HSE06 on r2SCAN geometries gives Ga-site Be at the Ga core of the 90° Lomer dislocation in GaAs (gallium(III) arsenide) (F-43m) (Burgers vector 1/2⟨110⟩, line along ⟨110⟩, glide plane (001), core structure: 5/7 ring, one defect per 16.0 Å of line) (remark: the same calculation in r2SCAN missed its lab check in Si; may be much too strong, as the cell's other dislocations add to the shear; includes the potential of a charged line, which depends on the cell; the crystal between the cell's cores is strongly sheared) a dislocation binding energy for a Fermi level 0.28 eV above the valence band maximum, positive if attractive of 0.48 eV and a dislocation binding energy for a Fermi level 0.69 eV above the valence band maximum, positive if attractive of -0.06 eV. HSE06 on r2SCAN geometries predicts that C-site Si at the C-core Frank partial dislocation of vacancy character in SiC (silicon carbide) (P6_3mc) (4H polytype, b = 1/4[0001], line direction ⟨11-20⟩, fault plane (0001), lowest-energy core found, one defect every 12.3 Å along the line) (remark: the same calculation in r2SCAN missed its lab check in Si) has a dislocation binding energy for a Fermi level 0.74 eV above the valence band maximum, positive if attractive of 4.60 eV and a dislocation binding energy for a Fermi level 2.27 eV above the valence band maximum, positive if attractive of 4.21 eV. DFT-r2SCAN gives Ru on an interstitial site at the Shockley partial with a 90° angle between Burgers vector and dislocation line in Si (silicon) (Fd-3m) (Burgers vector 1/6⟨112⟩, line along ⟨110⟩, glide plane (111), core structure: glide set, with the double-period reconstruction, one defect per 15.4 Å of line) (remark: this method missed its lab check) a dislocation binding energy for a Fermi level 0.07 eV above the valence band maximum, positive if attractive of 0.52 eV and a dislocation binding energy for a Fermi level 0.59 eV above the valence band maximum, positive if attractive of 0.57 eV.